DFT results

crystal	space group	method	remark	ΔEf [eV per atom]
As4HfSc7	I-42m	r2SCAN	-	-1.1
Cd6S4SeTe	C2	LAK	doubtful: it includes the strain energy of another functional's geometry	-0.7